Computed values

r2SCAN run on amorphous InGaZnO4 cooled from the melt at 3 K/ps, O atom (bonded to 1 In, 1 Ga and 1 Zn; 3.91 Å from the defect) (the higher in coupling of 2 such) at an O vacancy (charge +2; the missing O was bonded to 2 In and 1 Zn; nearest metals In at 2.2 Å, Zn at 2.5 Å, Ga at 2.9 Å, In at 3.4 Å and Zn at 3.5 Å) (remark: such values missed their lab check; a learned potential made the glass) finished: ¹⁷O quadrupole coupling C_Q (eQV_zz/h) = 4.96 MHz, quadrupole asymmetry parameter η = 0.34